Q: What does PBEsol give for wurtzite InAs [P63mc] ([1-100]–[11-20] shear strain: +0.75%)?
A: The minimum optical phonon frequency ω_min at the Γ point (imaginary modes negative) is 37.37 cm⁻¹.

Task: estimate the PET-OMat-S (machine-learned potential) result for 4H diamond (C).
Answer: minimum optical phonon frequency ω_min at the Γ point (imaginary modes negative) 395.6 cm⁻¹

Q: What does PET-OMat-S (machine-learned potential) give for WHfO5 [Amm2]?
A: The minimum optical phonon frequency ω_min at the Γ point (imaginary modes negative) is -31.35 cm⁻¹.

Q: What does LDA give for AlGa4As5 [I-4m2]?
A: The minimum optical phonon frequency ω_min at the Γ point (imaginary modes negative) is 59.79 cm⁻¹.

Q: What does PBE give for LaH2F [P4/mmm]?
A: The minimum optical phonon frequency ω_min at the Γ point (imaginary modes negative) is -266.4 cm⁻¹.

Task: estimate the PBEsol result for BaSe3 [P-421m] (uniaxially strained by +1.5% along [100]).
Answer: minimum optical phonon frequency ω_min at the Γ point (imaginary modes negative) 57.08 cm⁻¹

Task: estimate the PBEsol result for SiGe7 [P-43m] ((111) biaxial strain, ε = -1.6%).
Answer: minimum optical phonon frequency ω_min at the Γ point (imaginary modes negative) 65.29 cm⁻¹

Q: What does PBEsol give for a 2D slab of BiSbS3 (both in-plane lattice constants changed by +2.4%)?
A: The minimum optical phonon frequency ω_min at the Γ point (imaginary modes negative) is 45.27 cm⁻¹.